Calculated properties

Formula	Space group	Theory	Result
SrPH	P21/m, No. 11	r2SCAN	field gradient Vzz (H) 1.62 ×10²¹ V/m²; field gradient's asymmetry (H) 0.01; quadrupole coupling size (H) 0.112 MHz; highest NQR line (H) 0.084 MHz
Sc4AsP2S	P2/m, No. 10	r2SCAN	field gradient Vzz (As) 0.30 ×10²¹ V/m²; field gradient's asymmetry (As) 0.67; quadrupole coupling size (As) 2.28 MHz; highest NQR line (As) 1.22 MHz; field gradient Vzz (S) -0.58 ×10²¹ V/m²; field gradient's asymmetry (S) 0.36
Y6GaSb2	P-62m, No. 189	r2SCAN+rVV10	field gradient Vzz (Ga) -7.72 ×10²¹ V/m²; field gradient's asymmetry (Ga) 0.00; quadrupole coupling size (Ga) 31.9 MHz; highest NQR line (Ga) 16.0 MHz; field gradient Vzz (Sb) 0.41 ×10²¹ V/m²; field gradient's asymmetry (Sb) 0.00
SeBrCl3	Cc, No. 9	r2SCAN+rVV10	field gradient Vzz (Se) -10.5 ×10²¹ V/m²; field gradient's asymmetry (Se) 0.05; field gradient Vzz (Br) 77.7 ×10²¹ V/m²; field gradient's asymmetry (Br) 0.03; quadrupole coupling size (Br) 580 MHz; highest NQR line (Br) 290 MHz
CaMoF6	R-3	r2SCAN+U	field gradient Vzz (Ca) -0.68 ×10²¹ V/m²; field gradient's asymmetry (Ca) 0.00; quadrupole coupling size (Ca) 0.671 MHz; highest NQR line (Ca) 0.144 MHz; field gradient Vzz (Mo) 17.5 ×10²¹ V/m²; field gradient's asymmetry (Mo) 0.00
Sc3NiRu2In3	P-62m, No. 189	r2SCAN	field gradient Vzz (Sc) 2.61 ×10²¹ V/m²; field gradient's asymmetry (Sc) 0.22; quadrupole coupling size (Sc) 13.9 MHz; highest NQR line (Sc) 2.96 MHz; field gradient Vzz (Ni) 3.83 ×10²¹ V/m²; field gradient's asymmetry (Ni) 0.00
NiAs-type TiAs	P63/mmc, No. 194	r2SCAN	field gradient Vzz (Ti) -5.34 ×10²¹ V/m²; field gradient's asymmetry (Ti) 0.00; quadrupole coupling size (Ti) 31.9 MHz; highest NQR line (Ti) 6.83 MHz; field gradient Vzz (As) 1.67 ×10²¹ V/m²; field gradient's asymmetry (As) 0.00
C12H12CuN2O7S	P-1, No. 2	r2SCAN+rVV10	field gradient Vzz (Cu) -12.2 ×10²¹ V/m²; field gradient's asymmetry (Cu) 0.14; quadrupole coupling size (Cu) 65.1 MHz; highest NQR line (Cu) 32.6 MHz; field gradient Vzz (S) -1.48 ×10²¹ V/m²; field gradient's asymmetry (S) 0.80